First-principles data

transition-state theory on optB88-vdW//r2SCAN+rVV10 gives MoOCl4 adsorbed on methylated amorphous SiO2 (a model of SiOCH), with 2.8 Si-CH3 and 1.4 OH per nm² (1.45 nm² cell) (remark: not checked against measurements; one patch of a glass that a learned potential made; the slab may have a lower form) an activation energy for molecular desorption from the Arrhenius equation at 250 °C of 0.75 eV, a log10 of the first-order rate constant for molecular desorption in s⁻¹ at 150 °C of 8.4, a log10 of the first-order rate constant for molecular desorption in s⁻¹ at 250 °C of 10.2, a log10 of the first-order rate constant for molecular desorption in s⁻¹ at 350 °C of 11.3 and a log10 of the first-order rate constant for molecular desorption in s⁻¹ at 450 °C of 12.1.